Simulation summary

r²SCAN+SOC predicts that Sn6Ni4Y (space group I-42m) has a near-Fermi-level density of states (DOS, window half-width ≈ 0.4 eV) of 0.523 states/eV per atom.

r²SCAN+rVV10 gives a neutral N interstitial in Mg3Pd12Ga (space group P4/mmm) (32-atom cell) a near-Fermi-level density of states (DOS, window half-width ≈ 0.4 eV) of 0.696 states/eV per atom.